{"compound": "bixbyite In2O3", "space_group": "Ia-3", "system": "Sn on In's site next to a vacancy of In, on the In site with 6 O neighbours at a mean 2.18 Å and the In site with 6 O neighbours at a mean 2.19 Å, net spin 1 μB at charge -1 and 0 μB at charge -2, in a metastable form at charge -2", "method": "r2SCAN + one-dimensional multiphonon theory with HSE06 coupling", "remark": "one charge is never the lowest (negative U); such values missed their lab check badly, and real capture can be far faster", "direct multiphonon capture cross-section at 300 K (electron capture at charge -1) [cm²]": 3.4e-17}
{"compound": "amorphous oxide of Ga and Zn in the atomic ratio 5:1", "system": "Ga atom (bonded to 4 O; 3.76 Å from the defect) at an O vacancy with one H 2.8 Å away (charge -1; as H on metal; the missing O was bonded to 3 Ga; the metals nearest to the vacant site are Ga at 1.5 Å, Ga at 1.6 Å, Ga at 2.3 Å, Ga at 2.9 Å and Ga at 3.1 Å)", "method": "DFT (r2SCAN)", "remark": "not checked against measurements; a learned potential made the glass; metals trap two of the electrons; without the cell's charged background, about 0.2 eV higher per unit of positive charge; with the core hole its sign may differ", "initial-state Ga 1s binding-energy shift (relative to its element's mean in the defect-free film) [eV]": 0.22, "initial-state Ga 1s binding-energy shift (relative to the same atom without the defect) [eV]": -0.13}
{"compound": "hydroxylated α-cristobalite SiO2(101) (single silanols, 4.9 OH/nm²)", "system": "Si atom (in H5O3Si2; bonded to 3 H and Si) of the adsorbed product of the step O-SiH2(SiH3)* + O3 → O-SiH(SiH3)(OOOH)* (earlier: Si3H8 binds at O-H and loses SiH3 as SiH4), coverage = 0.61/nm2", "method": "HSE06 ΔSCF on r2SCAN+rVV10 geometries", "remark": "not checked against measurements; the product may have lower forms", "core-level Si 2p3/2 binding-energy shift (relative to Si bonded to 3 H and Si in gaseous Si3H8) [eV]": -0.42}
{"compound": "amorphous indium gallium zinc oxide with an atomic ratio of In:Ga:Zn = 5:1:6", "system": "Zn atom (neighbours O at 1.95, 1.97 and 1.98 Å; H at 1.66 Å; nearest metal Zn at 2.92 Å; 1.66 Å from the defect) at an O vacancy holding two H (charge +2; as one H on metal and a hydroxyl; the missing O was bonded to 1 In and 2 Zn; nearest metals Zn at 1.9 Å, Zn at 2.0 Å, In at 2.2 Å, Zn at 2.7 Å and Zn at 3.1 Å)", "method": "DFT (r2SCAN)", "remark": "such values missed their lab check; a learned potential made the glass", "quadrupole coupling C_Q of ⁶⁷Zn [MHz]": 11.8, "field-gradient asymmetry η": 0.73}
{"compound": "additional lanthanum atom in the amorphous Ta75Si25 matrix", "system": "initially placed in the largest voids and relaxed, averaged over sites", "method": "RPBE on r2SCAN geometries", "remark": "the same calculation in r2SCAN missed its lab check; a learned potential made the glass; other atoms move most in some hops; single hops understate the barrier to diffusion", "barrier of the easiest single hop [eV]": 2.16, "solution energy at the easiest hop's saddle (against bulk La) [eV]": 5.15}
{"compound": "amorphous oxide of In and Zn in the atomic ratio 2:1", "system": "O atom (bonded to 4 In and 1 Zn; to 3 In and 1 Zn without the defect; 3.40 Å from the defect) at an O vacancy holding one H (charge -1; as H on metal; the missing O was bonded to 3 In and 1 Zn; nearest metals In at 1.8 Å, In at 2.3 Å, Zn at 2.7 Å, In at 3.7 Å and In at 3.8 Å)", "method": "DFT (r2SCAN)", "remark": "not checked against measurements; a learned potential made the glass; it may ionize in a larger cell; metals trap two of the electrons, and in HSE06 such forms are almost never as stable as charge +1; without the cell's charged background, about 0.2 eV higher per unit of positive charge; with the core hole its sign may differ", "initial-state O 1s binding-energy shift (relative to its element's mean in the defect-free film) [eV]": 0.34, "initial-state O 1s binding-energy shift (relative to the same atom without the defect) [eV]": 0.18}
{"compound": "Al:MgZnO2 (Pmc2₁) at [Al] = 6.6×10²⁰ cm⁻³, i.e. 3.12% of the Zn sites", "system": "ordered alloy, periodically repeated neutral dopants, lattice constants fixed at the undoped r2SCAN values", "method": "DFT (r2SCAN)", "remark": "the same calculation in HSE06 missed its lab check", "change from spin-orbit coupling in the optical effective mass (undoped host with as many electrons in rigid bands) [%]": 0.0}
{"compound": "otherwise H-covered 2×1 surface of 3C-SiC(001)", "system": "reaction H(g) + NH2* → NH* + H2(g) (abstraction by a radical) at a surface Si atom, next to an H-covered Si atom, in-plane cell area 1.52 nm²", "method": "r2SCAN+rVV10", "remark": "not checked against measurements; an electron probably moves on adsorption; the surface has already gained unpaired spins", "adsorption energy before reaction (negative if bound) [eV]": -0.83}
{"compound": "Al3Ni", "space_group": "Pnma", "system": "interstitial O next to a vacancy of Ni", "method": "DFT (r2SCAN)", "relaxation volume (192-site supercell) [Å³]": 3.1, "distance from the defect atom to the nearest Al atom [Å]": 1.82, "distance from the O defect atom to the center of the vacant site [Å]": 2.16}
{"compound": "uncovered (111) face of iridium", "system": "I atom (bonded to H, and to Ir of the surface) of intact adsorbed HI, coverage = 0.98/nm2", "method": "PBEsol ΔSCF on r2SCAN+rVV10 geometries", "remark": "not checked against measurements; at best metastable, as a reacted form is lower", "core-level I 3d5/2 binding-energy shift (relative to I bonded to H in gaseous HI, after adding the adsorbate-free surface's work function) [eV]": -1.25}
{"compound": "polar orthorhombic (Pca21) Hf0.5Zr0.5O2 with Eu on 6.25% of the cation sites and compensating vacancies on 1.56% of the O sites", "system": "stress-free, one quasi-random Hf15Zr15Eu2O63 cell, uniform polarization reversal through the tetragonal structure", "method": "DFT (LDA)", "remark": "the same calculation in r2SCAN+rVV10 missed its lab check; the tetragonal structure is distorted; real films switch at far lower fields", "intrinsic coercive field from the path's steepest slope (forward) [MV/cm]": 9.8, "intrinsic coercive field from the path's steepest slope (backward) [MV/cm]": 6.9}
{"compound": "amorphous oxide of Ga and Zn in the atomic ratio 2:1", "system": "Ga atom (bonded to 4 O; 3.50 Å from the defect) at interstitial H (charge -1; as H on metal; nearest metals Ga at 1.6 Å, Zn at 1.8 Å, Zn at 3.0 Å, Ga at 3.4 Å and Ga at 3.4 Å)", "method": "HSE06 on r2SCAN geometries", "remark": "such values missed their lab check; a learned potential made the glass; usually not the lowest form at this charge", "quadrupole coupling C_Q of ⁷¹Ga [MHz]": 18.9}